Simulation summary

Task: estimate the HSE06 ΔSCF on r2SCAN+rVV10 geometries result for a C atom (in C3H7AlO; bonded to 3 H and C; one of 2 alike) of the adsorbed product of the step O-H* + O-AlMe(OiPr)* → (O)2Al(OiPr)* + CH4 (earlier: AlMe2(OiPr) monomer binds at O-H and loses Me as CH4) on hydroxylated α-Al2O3 (0001) facet with bridge-bonded OH at a surface concentration of 15.3/nm² (coverage 0.73 per nm²) (remark: not checked against measurements; the product may have lower forms).
Answer: core-level C 1s binding-energy shift (relative to C bonded to 3 H and C in gaseous AlMe2(OiPr)) -1.10 eV

Q: What does HSE06 (partly with r2SCAN force constants) + T-matrix and Boltzmann transport give for nickel substituting for silicon in zinc-blende carborundum (charge -1, 3 unpaired electrons, no free-carrier scattering, 1e20 defects/cm³, 300 K, relaxation-time approximation) (remark: the same calculation in r2SCAN missed its lab check on dopants that give free carriers; the defect's scattering is probably a little low; leaves out scattering by the defect's spin or reorientation; may not be converged in the phonon mesh; from a small supercell, whose images affect the defect strongly)?
A: The phonon frequency (below which 50% of the heat is carried) is 2.8 THz and the phonon mean free path (below which 50% of the heat is carried) is 1100 nm.

Task: estimate the HSE06 ΔSCF on r2SCAN+rVV10 geometries result for a surface Ga atom (bonded to 3 As, and to Cl of the adsorbate; 0.3 Å below the adsorbate-free surface's top heavy atom) beside the adsorbed product of the step HfCl4 → HfCl3* + Cl* on bare GaAs(110) (coverage 0.74 per nm²) (remark: its lab check passed, but had no case like this; its calibration, in a metal, may not carry over; the product may have lower forms).
Answer: core-level Ga 2p3/2 binding energy (from the vacuum level of the adsorbate-free surface, calibrated to one measured line) 1121.98 eV

Task: estimate the r2SCAN+rVV10 on rescaled r2SCAN geometries result for migration of the nitrogen interstitial in dipalladium silicide (Pd2Si) (space group P-62m, No. 189) (remark: not checked against measurements).
Answer: migration barrier for diffusion in three dimensions (without zero-point energy) 1.79 eV and migration barrier for diffusion in three dimensions (with zero-point energy from r2SCAN) 1.80 eV